Computed values

Compound & Space group & Case & Functional & Remark & Result & experiment \\
\hline
cubic perovskite barium tin oxide & - & neutral vacant barium site, relative to the pure elements, supercell of 40 atoms & PBE+D3 & doubtful: it includes the strain energy of another functional's geometry & defect formation energy 8.99 eV & - \\
Al4GeO8 & C2/m & (001) surface, 22.7 Å film & HSE06@PBE & - & VBM depth below vacuum 7.89 eV & - \\
Sr2MgB2S6 & C2/m & P substituting for S (3-fold site), 1 in 18 & GGA-PBEsol & - & cell length a 10.96 angstrom; b lattice parameter 6.324 angstrom; length of lattice vector c 7.398 angstrom; avg. dopant–NN distance 1.827 angstrom; relative variation of the volume per atom 0.955 % & - \\
Cu2Sb-type manganese aluminum germanide & P4/nmm & (001) face, film thickness 17.5 Å & GGA-PBE & - & DOS within ~0.2 eV of E$_F$ 0.463 states/eV per atom; spin polarisation of the electronic states near the Fermi level 0.38 %; highest spin moment of any atom 2.101 μB & - \\
HfZrGe2O8 & C2 & - & r²SCAN & - & theoretical largest energy gap near the Fermi level 4.685 eV; theoretical highest occupied to lowest unoccupied eigenvalue gap 4.685 eV & - \\
copper(II) oxide & P4$_2$/mmc & neutral vacant oxygen site, supercell size: 32 atoms, chemical potential limit: Cu-rich & PET-OMat-S (machine-learned potential) & - & defect formation energy 0.72 eV & - \\
ordered Ga$_{0.25}$In$_{0.75}$N & P$\bar{4}$3m & neutral vacant indium site, periodic cell with 32 atoms & GGA-PBEsol & - & total spin magnetic moment of the cell 3.072 μB; highest spin moment of any atom 0.700 μB & - \\
SiSn & Ama2 & neutral H interstitial, 48-atom cell, Sn-rich & GGA-PBEsol & - & defect formation energy 0.23 eV & - \\
ScGa3O6 & R3 & - & GGA-PBEsol & - & volumetric mass density 5.702 g/cm3; average nearest-neighbor distance ⟨d$_{NN}$⟩ 1.946 angstrom; cell length a 5.084 angstrom; length of lattice vector c 13.67 angstrom; average nearest-neighbor distance around Sc (CN = 6) 2.108 angstrom; average nearest-neighbor distance around Ga (CN = 6) 2.015 angstrom & - \\
NbMo$_3$S$_8$ & Pmm2 & substitutional bismuth on the molybdenum site (site 1 of 3), 1 out of 6 & r2SCAN+D3(BJ) & - & cell length a 3.318 angstrom; b lattice parameter 12.04 angstrom; length of lattice vector c 5.751 angstrom; mean dopant-site bond length (CN = 6) 2.630 angstrom; relative variation of the volume per atom 5.562 % & - \\
ordered InP$_{0.5}$As$_{0.5}$ & I$\bar{4}$2d & neutral indium antisite on the arsenic site, periodic cell with 32 atoms & GGA-PBE & - & theoretical highest occupied to lowest unoccupied eigenvalue gap 0.000 eV & - \\
NaLiBa$_2$H$_6$ & Fm$\bar{3}$m & substitutional lead on the sodium site, 1 out of 4 & GGA-PBE & - & substitution energy 3.45 eV & - \\
zinc-blende CuCl & F-43m & (110) surface, 16.9 Å film & GGA-PBE & - & theoretical direct band gap 1.433 eV & bulk CuCl (F-43m): band gap 3.4 eV (direct) \\
GaAlPSb & R3m & (11$\bar{2}$0) face, film thickness 4.1 Å & GGA-PBE & - & VBM depth below vacuum 5.24 eV & - \\
Sn$_3$CuO$_4$ & P4mm & substitutional gallium on the copper site, 1 out of 4 & rVV10 & - & substitution energy -1.43 eV & - \\
wurtzite ZnSe & P63mc & (10-10) surface, 10.4 Å film & GGA-PBEsol & - & VBM depth below vacuum 5.65 eV & ZnSe (F-43m): ionisation energy 6.7 eV (approximate value) \\